DFT results

Compound & Space group & Functional & Bulk modulus B$_{0}$ [GPa] \\
\hline
ordered K$_{0.5}$Na$_{0.5}$CN & #15 & PBEsol & 18 \\
Ti2ZrNi4Sb4 & I-42m & PET-OMat-S (machine-learned potential) & 106 \\